DFT results

* tetragonal KMn2Be2As3 in P4mm: r²SCAN maximum magnetic moment on an individual atom 3.82 μ_B, magnetization 0.00 T, ferromagnetic stabilization energy relative to the lowest competing magnetic order -439 meV per magnetic atom
* rhombohedral Os2WMo2Cl15 in R32: r2SCAN+U+rVV10 (remark: the magnetic order is undecided) maximum magnetic moment on an individual atom 2.13 μ_B, magnetization 0.07 T
* orthorhombic Gd2TeSe2 in Immm: r2SCAN+rVV10 maximum magnetic moment on an individual atom 6.99 μ_B, magnetization 0.00 T, ferromagnetic stabilization energy relative to the lowest competing magnetic order -6 meV per magnetic atom
* monoclinic CoF3 in C2/c: r2SCAN+U maximum magnetic moment on an individual atom 3.11 μ_B, magnetization 0.00 T, ferromagnetic stabilization energy relative to the lowest competing magnetic order -130 meV per magnetic atom [lab value: CoF3 (rhombohedral VF3 type, R-3c): ordered moment = 4.4 μB (for Co, neutron diffraction)]